Computed values

wurtzite AlN [No. 186], (Ti_Al–Be_Al) defect complex, in its lowest form at each charge; DD-r²SCAN (remark: not checked against measurements); V_rel (q = 0): -1.7 Å³; rate of change of formation energy with (001) in-plane biaxial tensile strain at charge 0: 3 meV/%; strain derivative of the defect formation energy for uniaxial stress along [100] (tensile strain positive), charge state 0, minimum over defect orientations: -4 meV/%; strain sensitivity of the defect formation energy under [100] uniaxial tensile stress, signed maximum over orientations (q = 0): 3 meV/%
zinc blende GaAs [No. 216], (O_As–Mg_Ga) defect complex, in its lowest form at each charge; DD-r²SCAN; V_rel (q = 0): -10.3 Å³; min. slope of formation energy vs. (001) biaxial tensile strain across orientational variants of the defect, charge 0: 41 meV/%; biaxial strain coefficient of the defect formation energy ((001) plane, tensile positive), highest value over all orientations, charge state 0: 84 meV/%; strain derivative of the defect formation energy for uniaxial stress along [110] (tensile strain positive), charge state 0, minimum over defect orientations: -8 meV/%; strain sensitivity of the defect formation energy under [110] uniaxial tensile stress, signed maximum over orientations (q = 0): 76 meV/%
low quartz (SiO2), (S_O–As_Si) defect complex, in its lowest form at each charge; DFT-HSE06 (remark: not checked against measurements); defect relaxation volume in charge state +1 at EF = E_VBM: 12.8 Å³; defect relaxation volume in charge state +1 at EF = E_CBM: 29.6 Å³; strain derivative of the defect formation energy, dE_f/dε, for biaxial tension in the (001) plane, q = +1, EF at the VBM: -46 meV/%; lowest slope of formation energy vs. tensile strain among defect orientations, uniaxial stress along [100], charge +1, Fermi level at the valence band maximum: -47 meV/%; strain coefficient of the formation energy (tension positive) for uniaxial loading along [100] with free lateral relaxation, most positive over orientations, charge +1, Fermi level at EV: 1 meV/%
baddeleyite-type HfO2, (Cu_i–Sc_Hf) defect complex, in its lowest form at each charge; DFT-r2SCAN (remark: not checked against measurements); V_rel (q = 0): 5.1 Å³; rate of change of formation energy with (001) in-plane biaxial tensile strain at charge 0: -99 meV/%; strain coefficient of the formation energy for uniaxial stress along [100], tension positive, charge state q = 0: -45 meV/%
4H-SiC, vanadium incorporated on the Si sublattice next to Ga incorporated on the Si sublattice, in its lowest form at each charge; DFT-r2SCAN (remark: not checked against measurements); defect relaxation volume in charge state -1 at EF = E_VBM: 8.2 Å³; defect relaxation volume in charge state -1 at EF = E_CBM: 7.8 Å³; strain derivative of the defect formation energy, dE_f/dε, for biaxial tension in the (001) plane, q = -1, EF at the VBM: -217 meV/%; lowest slope of formation energy vs. tensile strain among defect orientations, uniaxial stress along [100], charge -1, Fermi level at the valence band maximum: -91 meV/%; strain coefficient of the formation energy (tension positive) for uniaxial loading along [100] with free lateral relaxation, most positive over orientations, charge -1, Fermi level at EV: -78 meV/%
diamond cubic Si [No. 227], (F_i–Zn_Si) defect complex, in its lowest form at each charge; DD-r²SCAN; defect relaxation volume in charge state -1 at EF = E_VBM: 14.8 Å³; defect relaxation volume in charge state -1 at EF = E_CBM: 17.6 Å³; minimum dE_f/dε over defect orientations for biaxial tensile strain in the (001) plane, q = -1, EF at the VBM: -120 meV/%; maximum dE_f/dε over defect orientations for biaxial tensile strain in the (001) plane, q = -1, EF at the VBM: -112 meV/%; lowest slope of formation energy vs. tensile strain among defect orientations, uniaxial stress along [110], charge -1, Fermi level at the valence band maximum: -93 meV/%; strain coefficient of the formation energy (tension positive) for uniaxial loading along [110] with free lateral relaxation, most positive over orientations, charge -1, Fermi level at EV: -20 meV/%
wurtzite GaN [No. 186], (Cd_Ga–Cd_Ga) defect complex, in its lowest form at each charge; DD-r²SCAN (remark: not checked against measurements); V_rel (q = 0): 16.8 Å³; rate of change of formation energy with (001) in-plane biaxial tensile strain at charge 0: -338 meV/%; strain derivative of the defect formation energy for uniaxial stress along [100] (tensile strain positive), charge state 0, minimum over defect orientations: -128 meV/%; strain sensitivity of the defect formation energy under [100] uniaxial tensile stress, signed maximum over orientations (q = 0): -85 meV/%
α-Al2O3 [R-3c], S on O's site next to a vacancy of O, in the lowest form on its migration path; DFT-PBEsol (remark: a rival form or path lies close; not checked against measurements); V_rel (q = 0): 12.2 Å³